Simulation summary

At the DFT (r2SCAN) level, orthorhombic zinc silicon nitride (space group Pna21) shows a bulk modulus B_0 of 214 GPa.

According to DFT (r2SCAN), ThRu (space group Cmcm) has a bulk modulus B_0 of 120 GPa.

According to r2SCAN+rVV10, CsCl-type CuSc has a bulk modulus B_0 of 99 GPa.

At the DFT (r2SCAN) level, CuNi2Pt (space group P4/mmm) shows a bulk modulus B_0 of 212 GPa.